{"compound": "Ti4GeSi3", "space_group": "P21/m", "method": "DFT (r2SCAN)", "reflectivity at 450 nm [%]": 44, "reflectivity at 550 nm [%]": 48, "reflectivity at 633 nm [%]": 52, "reflectivity at 650 nm [%]": 52}
{"compound": "tetragonal ScMg2Ga", "space_group": "P4/mmm, No. 123", "method": "DFT (r2SCAN)", "reflectivity at 450 nm [%]": 52, "reflectivity at 550 nm [%]": 54, "reflectivity at 633 nm [%]": 55, "reflectivity at 650 nm [%]": 55}
{"compound": "monoclinic Ta2Te3", "space_group": "P2_1/m, No. 11", "method": "r2SCAN+rVV10", "reflectivity at 450 nm [%]": 37, "reflectivity at 550 nm [%]": 36, "reflectivity at 633 nm [%]": 40, "reflectivity at 650 nm [%]": 40}
{"compound": "tetragonal Sr2In7Si", "space_group": "P-4m2, No. 115", "method": "DFT (r2SCAN)", "reflectivity at 450 nm [%]": 67, "reflectivity at 550 nm [%]": 57, "reflectivity at 633 nm [%]": 57, "reflectivity at 650 nm [%]": 58}
{"compound": "orthorhombic BaMg4Zn", "space_group": "Pmma, No. 51", "method": "DFT (r2SCAN)", "reflectivity at 450 nm [%]": 71, "reflectivity at 550 nm [%]": 70, "reflectivity at 633 nm [%]": 68, "reflectivity at 650 nm [%]": 68}
{"compound": "orthorhombic Ni2Pt", "space_group": "Cmcm, No. 63", "method": "DFT (r2SCAN)", "reflectivity at 450 nm [%]": 68, "reflectivity at 550 nm [%]": 67, "reflectivity at 633 nm [%]": 70, "reflectivity at 650 nm [%]": 70}
{"compound": "tetragonal ZrTi5Mn4", "space_group": "P4/mmm, No. 123", "method": "DFT (r2SCAN)", "reflectivity at 450 nm [%]": 50, "reflectivity at 550 nm [%]": 50, "reflectivity at 633 nm [%]": 53, "reflectivity at 650 nm [%]": 54}
{"compound": "tetragonal Ca5Mg4Ag", "space_group": "P4/mmm, No. 123", "method": "DFT (r2SCAN)", "reflectivity at 450 nm [%]": 57, "reflectivity at 550 nm [%]": 56, "reflectivity at 633 nm [%]": 59, "reflectivity at 650 nm [%]": 60}
{"compound": "tetragonal TiWZn", "space_group": "P4/nmm, No. 129", "method": "DFT (r2SCAN)", "reflectivity at 450 nm [%]": 58, "reflectivity at 550 nm [%]": 56, "reflectivity at 633 nm [%]": 60, "reflectivity at 650 nm [%]": 61}
{"compound": "orthorhombic NiRu2", "space_group": "Cmcm, No. 63", "method": "DFT (r2SCAN)", "reflectivity at 450 nm [%]": 71, "reflectivity at 550 nm [%]": 72, "reflectivity at 633 nm [%]": 73, "reflectivity at 650 nm [%]": 73}
{"compound": "monoclinic SrLa5Se6", "space_group": "C2/m, No. 12", "method": "r2SCAN+rVV10", "reflectivity at 450 nm [%]": 9, "reflectivity at 550 nm [%]": 25, "reflectivity at 633 nm [%]": 22, "reflectivity at 650 nm [%]": 24}
{"compound": "monoclinic Sc6BiP2Se3", "space_group": "C2/m, No. 12", "method": "DFT (r2SCAN)", "reflectivity at 450 nm [%]": 33, "reflectivity at 550 nm [%]": 32, "reflectivity at 633 nm [%]": 31, "reflectivity at 650 nm [%]": 31}
{"compound": "cubic TiWMoMn", "space_group": "F-43m, No. 216", "method": "DFT (r2SCAN)", "reflectivity at 450 nm [%]": 59, "reflectivity at 550 nm [%]": 57, "reflectivity at 633 nm [%]": 57, "reflectivity at 650 nm [%]": 57}
{"compound": "Pd5Ge", "space_group": "C2/m", "method": "DFT (r2SCAN)", "reflectivity at 450 nm [%]": 56, "reflectivity at 550 nm [%]": 63, "reflectivity at 633 nm [%]": 65, "reflectivity at 650 nm [%]": 66}
{"compound": "orthorhombic BaYPd10", "space_group": "Pmmm, No. 47", "method": "DFT (r2SCAN)", "reflectivity at 450 nm [%]": 53, "reflectivity at 550 nm [%]": 59, "reflectivity at 633 nm [%]": 61, "reflectivity at 650 nm [%]": 61}
{"compound": "hexagonal BaSr2Al6", "space_group": "P6/mmm, No. 191", "method": "DFT (r2SCAN)", "reflectivity at 450 nm [%]": 50, "reflectivity at 550 nm [%]": 31, "reflectivity at 633 nm [%]": 37, "reflectivity at 650 nm [%]": 42}
{"compound": "Y6Mg23Zn", "space_group": "Fm-3m", "method": "DFT (r2SCAN)", "reflectivity at 450 nm [%]": 69, "reflectivity at 550 nm [%]": 67, "reflectivity at 633 nm [%]": 66, "reflectivity at 650 nm [%]": 66}
{"compound": "monoclinic NiSnP", "space_group": "P2_1/c, No. 14", "method": "DFT (r2SCAN)", "reflectivity at 450 nm [%]": 56, "reflectivity at 550 nm [%]": 58, "reflectivity at 633 nm [%]": 58, "reflectivity at 650 nm [%]": 58}
{"compound": "monoclinic Ba3In2Sb4", "space_group": "C2/m, No. 12", "method": "r2SCAN+rVV10", "reflectivity at 450 nm [%]": 44, "reflectivity at 550 nm [%]": 44, "reflectivity at 633 nm [%]": 45, "reflectivity at 650 nm [%]": 45}
{"compound": "tetragonal Mg3Rh4Si", "space_group": "I4/mmm, No. 139", "method": "DFT (r2SCAN)", "reflectivity at 450 nm [%]": 50, "reflectivity at 550 nm [%]": 54, "reflectivity at 633 nm [%]": 55, "reflectivity at 650 nm [%]": 55}
{"compound": "tetragonal HfZrPdAg", "space_group": "P4mm, No. 99", "method": "DFT (r2SCAN)", "reflectivity at 450 nm [%]": 53, "reflectivity at 550 nm [%]": 49, "reflectivity at 633 nm [%]": 52, "reflectivity at 650 nm [%]": 54}
{"compound": "orthorhombic TaTe2", "space_group": "Pnma, No. 62", "method": "r2SCAN+rVV10", "reflectivity at 450 nm [%]": 34, "reflectivity at 550 nm [%]": 34, "reflectivity at 633 nm [%]": 39, "reflectivity at 650 nm [%]": 40}
{"compound": "tetragonal SrPt2InGe", "space_group": "P4/nmm, No. 129", "method": "DFT (r2SCAN)", "reflectivity at 450 nm [%]": 49, "reflectivity at 550 nm [%]": 55, "reflectivity at 633 nm [%]": 64, "reflectivity at 650 nm [%]": 64}
{"compound": "hexagonal Nb3InB2", "space_group": "P6_3/mmc, No. 194", "method": "DFT (r2SCAN)", "reflectivity at 450 nm [%]": 49, "reflectivity at 550 nm [%]": 47, "reflectivity at 633 nm [%]": 48, "reflectivity at 650 nm [%]": 49}